{"formula": "InHg2AgTe4", "sg": "I-42m, tetragonal", "xc": "r²SCAN+rVV10", "electrons per atom (filled shells, Ag 4d)": 9.9, "band centre from the valence band top (filled shells, Ag 4d) [eV]": -3.88, "electrons per atom (filled shells, Hg 5d)": 10, "band centre from the valence band top (filled shells, Hg 5d) [eV]": -7.06, "electrons per atom (filled shells, In 5s)": 1.1, "band centre from the valence band top (filled shells, In 5s) [eV]": -6.34}
{"formula": "MoU3K4O12", "sg": "I4/mmm, tetragonal", "xc": "r²SCAN+U", "electrons per atom (filled shells, Mo 4d)": 4.0, "band centre from the valence band top (filled shells, Mo 4d) [eV]": -2.42, "electrons per atom (filled shells, O 2p)": 4.7, "band centre from the valence band top (filled shells, O 2p) [eV]": -3.12}
{"formula": "InSc4SbO", "sg": "Cmcm, orthorhombic", "xc": "r2SCAN meta-GGA", "electrons per atom (filled shells, Sb 5s)": 1.6, "band centre from the Fermi level (filled shells, Sb 5s) [eV]": -10.42, "electrons per atom (filled shells, Sb 5p)": 4.0, "band centre from the Fermi level (filled shells, Sb 5p) [eV]": -3.59, "electrons per atom (filled shells, O 2p)": 4.9, "band centre from the Fermi level (filled shells, O 2p) [eV]": -6.82}
{"formula": "Al4IrGd2Ge2", "sg": "I4/mmm, tetragonal", "xc": "r2SCAN meta-GGA", "electrons per atom (filled shells, Gd 5d)": 2.3, "band centre from the Fermi level (filled shells, Gd 5d) [eV]": -2.61, "electrons per atom (filled shells, Gd 4f)": 7.0, "band centre from the Fermi level (filled shells, Gd 4f) [eV]": -5.48, "electrons per atom (filled shells, Ir 5d)": 8.2, "band centre from the Fermi level (filled shells, Ir 5d) [eV]": -3.90}
{"formula": "Zr8C3As2N3", "sg": "P-3m1, trigonal", "xc": "r2SCAN meta-GGA", "electrons per atom (filled shells, As 4p)": 3.7, "band centre from the Fermi level (filled shells, As 4p) [eV]": -3.20, "electrons per atom (filled shells, N 2p)": 4.1, "band centre from the Fermi level (filled shells, N 2p) [eV]": -5.07}
{"formula": "Al7Ga4Ag", "sg": "P-3m1, trigonal", "xc": "r2SCAN meta-GGA", "electrons per atom (filled shells, Al 3p)": 2.0, "band centre from the Fermi level (filled shells, Al 3p) [eV]": -4.60}
{"formula": "rocksalt lutetium bismuthide", "xc": "r²SCAN+rVV10", "electrons per atom (filled shells, Lu 5d)": 2.0, "electrons per atom (filled shells, Lu 4f)": 14, "band centre from the Fermi level (filled shells, Lu 4f) [eV]": -5.85, "electrons per atom (filled shells, Bi 6s)": 1.6, "band centre from the Fermi level (filled shells, Bi 6s) [eV]": -11.13, "electrons per atom (filled shells, Bi 6p)": 3.9}
{"formula": "InAg2RhSc4", "sg": "R-3m, rhombohedral", "xc": "r2SCAN meta-GGA", "electrons per atom (filled shells, Sc 3d)": 1.8, "band centre from the Fermi level (filled shells, Sc 3d) [eV]": -1.94, "electrons per atom (filled shells, Rh 4d)": 8.4, "band centre from the Fermi level (filled shells, Rh 4d) [eV]": -2.74, "electrons per atom (filled shells, Ag 4d)": 9.7, "band centre from the Fermi level (filled shells, Ag 4d) [eV]": -5.47}
{"formula": "RaBiO4B", "sg": "Pnma, orthorhombic", "xc": "r2SCAN meta-GGA", "electrons per atom (filled shells, O 2p)": 5.0, "band centre from the valence band top (filled shells, O 2p) [eV]": -2.09}
{"formula": "La4Pd3Cu", "sg": "Pmm2", "xc": "r2SCAN meta-GGA", "electrons per atom (filled shells, Cu 3d)": 9.7, "band centre from the Fermi level (filled shells, Cu 3d) [eV]": -3.21}
{"formula": "GaNb6Sb", "sg": "Pm-3, cubic", "xc": "r2SCAN meta-GGA", "electrons per atom (filled shells, Nb 4d)": 4.3, "band centre from the Fermi level (filled shells, Nb 4d) [eV]": -1.80, "electrons per atom (filled shells, Ga 4s)": 1.0, "band centre from the Fermi level (filled shells, Ga 4s) [eV]": -6.90, "electrons per atom (filled shells, Ga 4p)": 2.4, "band centre from the Fermi level (filled shells, Ga 4p) [eV]": -2.41}
{"formula": "Cs2Pa3IrO12", "sg": "C2/m", "xc": "r2SCAN meta-GGA", "electrons per atom (filled shells, Ir 5d)": 5.7, "band centre from the valence band top (filled shells, Ir 5d) [eV]": -5.69, "electrons per atom (filled shells, O 2p)": 4.6, "band centre from the valence band top (filled shells, O 2p) [eV]": -2.27}
{"formula": "SnCuCe", "sg": "P63/mmc, hexagonal", "xc": "r2SCAN meta-GGA", "electrons per atom (filled shells, Ce 5d)": 2.0, "band centre from the Fermi level (filled shells, Ce 5d) [eV]": -2.30, "electrons per atom (filled shells, Ce 4f)": 1.2, "band centre from the Fermi level (filled shells, Ce 4f) [eV]": -0.36, "electrons per atom (filled shells, Cu 3d)": 9.7, "band centre from the Fermi level (filled shells, Cu 3d) [eV]": -3.06}
{"formula": "Al2IrBa2", "sg": "R-3m, rhombohedral", "xc": "r2SCAN meta-GGA", "electrons per atom (filled shells, Ba 5p)": 6.0, "band centre from the Fermi level (filled shells, Ba 5p) [eV]": -14.27, "electrons per atom (filled shells, Ir 5d)": 8.3, "band centre from the Fermi level (filled shells, Ir 5d) [eV]": -2.63, "electrons per atom (filled shells, Al 3p)": 2.5, "band centre from the Fermi level (filled shells, Al 3p) [eV]": -2.93}
{"formula": "BiRb3Sb2O6", "sg": "P-3m1, trigonal", "xc": "r2SCAN meta-GGA", "electrons per atom (filled shells, Rb 4p)": 6.0, "band centre from the valence band top (filled shells, Rb 4p) [eV]": -10.48, "electrons per atom (filled shells, Bi 6s)": 1.8, "band centre from the valence band top (filled shells, Bi 6s) [eV]": -8.64, "electrons per atom (filled shells, Bi 6p)": 1.2, "band centre from the valence band top (filled shells, Bi 6p) [eV]": -4.72}
{"formula": "Ga3IrTa2", "sg": "P63/mmc, hexagonal", "xc": "r2SCAN meta-GGA", "electrons per atom (filled shells, Ta 5d)": 4.0, "band centre from the Fermi level (filled shells, Ta 5d) [eV]": -2.25, "electrons per atom (filled shells, Ir 5d)": 8.0, "band centre from the Fermi level (filled shells, Ir 5d) [eV]": -3.50, "electrons per atom (filled shells, Ga 4s)": 0.9, "band centre from the Fermi level (filled shells, Ga 4s) [eV]": -8.15}